HSE06@PBE predicts that GeSiC2 (space group P-4m2) (ε_[001] = -0.5%, uniaxial) has a calculated band-gap energy of 2.40 eV.